LAK on r2SCAN geometries predicts that an O atom (bonded to 2 Ga and 1 Zn at 1.82 to 1.94 Å) (the higher in coupling of 2 such) in a-InGaZnO<sub>4</sub> at a low density of 4.75 g/cm³ (non-defective cell, melt-quench realization 6) (remark: such values missed their lab check; a learned potential made the glass) has a ¹⁷O NMR quadrupolar coupling parameter C_Q of 5.54 MHz.